Computed values

When gaseous Ni(CO)2(NCMe) (name: (acetonitrile)dicarbonylnickel) is calculated with binary-encounter-Bethe (BEB) theory on Hartree-Fock orbitals with an ωB97M-V threshold (remark: not checked against measurements; its ionization threshold is unsure; Hartree-Fock's electronic state may differ from DFT's), the maximum total electron ionization cross section σ_max is 14.4 Å² and the peak position of the electron-impact ionization cross section is 100 eV. We ran r²SCAN ΔSCF on a random atom in amorphous oxide with a metal composition of In:Ga:Zn = 1:1:2 (undefected) (remark: not checked against measurements; a learned potential made the glass) and found that its avg. ΔBE(O 1s) (4 sites bonded to 2 In + 1 Ga + 1 Zn, vs. mean O BE of the defect-free film) is 0.08 eV, its average O 1s BE shift for the 3 sites with 2 In and 2 Zn nearest neighbors (vs. the O mean in the defect-free film) is -0.15 eV, its avg. ΔBE(O 1s) (7 sites bonded to 1 In + 1 Ga + 1 Zn, vs. mean O BE of the defect-free film) is -0.22 eV, its avg. ΔBE(O 1s) (4 sites bonded to 1 In + 1 Ga + 2 Zn, vs. mean O BE of the defect-free film) is -0.14 eV, its average O 1s BE shift for the 8 sites with 1 In and 3 Zn nearest neighbors (vs. the O mean in the defect-free film) is -0.16 eV and its average O 1s binding energy shift of the 3 O atoms coordinated by 4 Zn, with respect to the O average in the defect-free film is -0.02 eV. We ran r²SCAN+rVV10 on sphalerite-type AlN with Y occupying 8.33% of the cation sublattice (fully relaxed, single Al44Y4N48 SQS) and found that its effective coordination number of aluminum is 4.0, its mean Al bond length is 1.901 angstrom, its effective coordination number of yttrium is 4.0, its mean Y bond length is 2.187 angstrom, its effective coordination number of nitrogen is 3.8 and its mean N bond length is 1.908 angstrom. We ran rev-vdW-DF2 on HI adsorbed on (112)-oriented, Si-terminated tetragonal MoSi2 after predeposition of 7.3 Si atoms per nm² (cell cross-section 1.24 nm^2) (remark: this method missed its lab check on clean surfaces; an adsorbed state may be short-lived; the search may have missed a lower arrangement of the layer) and found that its adsorption energy (negative values indicate binding) is -0.50 eV.